Computed values

Compound  System  Method  Remark  Lower principal in-plane strain from the bulk's lattice (positive if tensile) [%]  Higher principal in-plane strain from the bulk's lattice (positive if tensile) [%]  Energy gained by relaxing the in-plane lattice [meV per cation]
isolated slab with 8 metal-atom layers built from bulk P21/c Hf₀.₅Zr₀.₅O₂ in the (110) orientation  alternating Hf and Zr planes, in-plane lattice parameters relaxed, as-cut areas used, clean surfaces  r2SCAN+rVV10  not checked against measurements  -1.47  1.82  11.5
(001)-oriented freestanding β-Ga₂O₃ (C2/m) film 6 cation layers thick  indexed to lattice parameters 12.2, 3.0 and 5.8 Å, clean slab with relaxed in-plane lattice vectors, areas of the bulk-truncated slab  r2SCAN+rVV10  not checked against measurements  -1.59  0.22  4.3
a free-standing (101) film of 8 cation layers cut from polar orthorhombic (Pca21) ZrO2  polar axis c, in-plane lattice relaxed, with areas as cut, with 1 × (OH⁻ added on the positive face and H⁺ added on the negative face) per 37 Å² cell  r2SCAN+rVV10  not checked against measurements  -2.86  0.90  22.7